Ag2CuAl2 (space group R3m), (11-20) surface, 4.3 Å film by GGA-PBEsol => E_vac − E_F 4.3 eV
RuPdGa2, (110) film, about 9 Å thick, with Sn for the outermost Ga by rev-vdW-DF2 => E_vac − E_F 4.4 eV
(101)-oriented Ba3Ti2O6 surface (space group I4/mmm), 11.7 Å film by r²SCAN => E_vac − E_F 2.0 eV
(10-10)-oriented Sr2Ag6Sn surface (space group P-3m1), 10.3 Å film by vdW-DF2 => E_vac − E_F 3.3 eV
(100)-oriented SrAu2Sn2 surface (space group P2_1/m), 9.5 Å film by r2SCAN+SOC => E_vac − E_F 3.9 eV
(001)-oriented LaNi4In6 surface (space group I-42m), 4.7 Å film by r²SCAN => E_vac − E_F 4.2 eV
(10-10)-oriented CoAl6Ge2 surface (space group P-62m), 23.0 Å film by DFT-LDA => E_vac − E_F 4.2 eV
(001)-oriented Ta3Nb8 surface (space group C2/m), 12.4 Å film by HSE12 => E_vac − E_F 3.7 eV
(10-10)-oriented Ti2Ni3Cu3 surface (space group R32), 3.9 Å film by r²SCAN => E_vac − E_F 4.0 eV
(100)-oriented SrAgCu surface (space group I-4m2), 6.4 Å film by HISS => E_vac − E_F 3.3 eV
(100)-oriented VW8 surface (space group I4/mmm), 18.8 Å film by HSE => E_vac − E_F 4.1 eV
(110)-oriented HfTe4 surface (space group P4/mcc), 18.4 Å film by r²SCAN => E_vac − E_F 4.5 eV
VRh5 (space group Cmmm), (010) surface, 5.6 Å film by HSE (remark: doubtful) => E_vac − E_F 4.7 eV
(100)-oriented Au2Cu2Sn surface (space group P4/mbm), 6.9 Å film by DFT-LDA (remark: doubtful) => E_vac − E_F 4.3 eV
(010)-oriented Mo2Si3Ge surface (space group Amm2), 6.8 Å film by r²SCAN => E_vac − E_F 4.2 eV
(110)-oriented SrLaAgIn surface (space group F-43m), 5.5 Å film by vdW-DF => E_vac − E_F 2.1 eV